Calculated properties

We ran r2SCAN molecular dynamics on a recoiling F atom in AlF3 (α-AlF3 structure, bonded to 2 Al, 176-atom cell at 0 K, kicked about 3° off the line of one of its bonds, away from that neighbour, 29° from pointing at a bonded neighbour, 57° from the c axis, on a line that passes 0.8 Å from the F atom 5.0 Å ahead, one trajectory after a recoil of 39.1 eV) and found that its number of vacant Al sites left is 0.00, its number of vacant F sites left is 1, its number of atoms left out of place (interstitial, shifted or on another element's site) is 2, its number of atoms that took a like atom's site is 2 and its final distance of the struck atom from its site is 3.4 Å.